First-principles data

When Zn2OSe in I-42d is calculated with r²SCAN, the shear modulus is 35 GPa and the Young's modulus is 95 GPa.
When orthorhombic BaPbAl$_4$O$_8$ in No. 31 is calculated with G0W0 with spin-orbit coupling, the calculated E$_g$ is 6.28 eV.